Computed values

the gas-phase oxidative addition MoI4 + N2H4 → Mo(NH2)2I4 / ωB97M-V//ωB97X-D3(BJ) / Eckart tunneling correction factor at 100 °C for the highest transition state on the triplet path 2 / Eckart tunneling correction factor at 200 °C for the highest transition state on the triplet path 1.5 / Eckart tunneling correction factor at 300 °C for the highest transition state on the triplet path 1.3 / Eckart tunneling correction factor at 400 °C for the highest transition state on the triplet path 1.2